r²SCAN gives Co4Ni (Immm) a nearest neighbours (Co–Co) of 2.47 Å and a nearest neighbours (Ni–Ni) of 2.47 Å.
r²SCAN gives μ-Fe6Ta7 a nearest neighbours (Fe–Fe) of 2.43 Å, a nearest neighbours (Ta–Fe) of 2.58 Å and a nearest neighbours (Ta–Ta) of 2.61 Å.
r²SCAN gives Ru6ScGe6 (No. 191) a nearest neighbours (Ge–Ge) of 2.48 Å, a nearest neighbours (Ru–Ge) of 2.51 Å and a nearest neighbours (Sc–Ge) of 2.69 Å.
r²SCAN predicts that Mg6PdGa (I4/mmm) has a nearest neighbours (Mg–Ga) of 2.79 Å, a nearest neighbours (Mg–Pd) of 2.79 Å and a nearest neighbours (Mg–Mg) of 3.11 Å.
r²SCAN predicts that Ir4RuSc5 (No. 123) has a nearest neighbours (Sc–Ru) of 2.75 Å and a nearest neighbours (Sc–Ir) of 2.77 Å.
r²SCAN gives V2EuPoO8 (No. 119) a nearest neighbours (V–O) of 1.72 Å, a nearest neighbours (Po–O) of 2.32 Å and a nearest neighbours (Eu–O) of 2.39 Å.
r2SCAN+rVV10 gives Sn5CaBr12 (No. 12) a nearest neighbours (Ca–Br) of 2.90 Å and a nearest neighbours (Sn–Br) of 2.99 Å.
r²SCAN gives Rh4La3SrO12 (No. 6) a nearest neighbours (Rh–O) of 2.02 Å, a nearest neighbours (La–O) of 2.37 Å and a nearest neighbours (Sr–O) of 2.42 Å.
r²SCAN gives Ni9Mn2As (No. 123) a nearest neighbours (Mn–Ni) of 2.50 Å, a nearest neighbours (Ni–Ni) of 2.50 Å and a nearest neighbours (Ni–As) of 2.51 Å.
r²SCAN gives Al3NiSc4 (No. 123) a nearest neighbours (Sc–Ni) of 2.76 Å and a nearest neighbours (Sc–Al) of 2.91 Å.
r²SCAN gives Ca2AuN (R-3m) a nearest neighbours (Ca–N) of 2.43 Å and a nearest neighbours (Ca–Au) of 3.11 Å.
r2SCAN+rVV10 predicts that EuRaTe2 (No. 166) has a nearest neighbours (Eu–Te) of 3.32 Å and a nearest neighbours (Ra–Te) of 3.56 Å.
r²SCAN gives MgSc4O (No. 15) a nearest neighbours (Sc–O) of 2.22 Å and a nearest neighbours (Sc–Mg) of 3.20 Å.
r²SCAN gives HfIr (P21/m) a nearest neighbours (Hf–Ir) of 2.73 Å.
r2SCAN+rVV10 predicts that C12H30O24Sm2 (No. 2) has a nearest neighbours (H–O) of 0.98 Å, a nearest neighbours (H–C) of 1.09 Å, a nearest neighbours (C–O) of 1.25 Å and a nearest neighbours (Sm–O) of 2.38 Å.
r²SCAN predicts that GaPtF6 (No. 2) has a nearest neighbours (Ga–F) of 1.82 Å and a nearest neighbours (Pt–F) of 1.98 Å.
r2SCAN+U+rVV10 predicts that Rb4Cu3Br10 (I4/mmm) has a nearest neighbours (Cu–Br) of 2.54 Å and a nearest neighbours (Rb–Br) of 3.40 Å.
r2SCAN+rVV10 gives C8H14O6 (No. 4) a nearest neighbours (H–O) of 0.98 Å, a nearest neighbours (C–H) of 1.09 Å and a nearest neighbours (C–O) of 1.21 Å.
r²SCAN predicts that MoTi4Ge3 (No. 140) has a nearest neighbours (Ge–Ge) of 2.54 Å, a nearest neighbours (Mo–Mo) of 2.54 Å, a nearest neighbours (Mo–Ge) of 2.62 Å and a nearest neighbours (Ti–Ge) of 2.64 Å.
r2SCAN+rVV10 predicts that K3Tl4AgCl8 (R-3m) has a nearest neighbours (Ag–Cl) of 2.88 Å, a nearest neighbours (K–Cl) of 3.05 Å and a nearest neighbours (Tl–Cl) of 3.15 Å.
r2SCAN+rVV10 predicts that C7H12AlBCl6N2 (No. 4) has a nearest neighbours (H–C) of 1.08 Å, a nearest neighbours (N–C) of 1.36 Å, a nearest neighbours (B–C) of 1.54 Å, a nearest neighbours (B–Cl) of 1.74 Å and a nearest neighbours (Al–Cl) of 2.13 Å.
r²SCAN predicts that InSc3Cu3Ba3O12 (No. 23) has a nearest neighbours (Cu–O) of 1.94 Å, a nearest neighbours (Sc–O) of 2.01 Å, a nearest neighbours (In–O) of 2.10 Å and a nearest neighbours (Ba–O) of 2.68 Å.
r2SCAN+U gives Cr3Li3GeO8 (No. 166) a nearest neighbours (Ge–O) of 1.90 Å, a nearest neighbours (Cr–O) of 1.99 Å and a nearest neighbours (Li–O) of 2.14 Å.
r²SCAN gives ordered Sr0.5Ca0.5MgIn2 (No. 166) a nearest neighbours (Mg–In) of 2.94 Å, a nearest neighbours (Ca–In) of 3.27 Å and a nearest neighbours (Sr–In) of 3.49 Å.